At the HSE06 level, RbPrSe2 (No. 166) shows a magnetic moment of 0.5 μB/atom.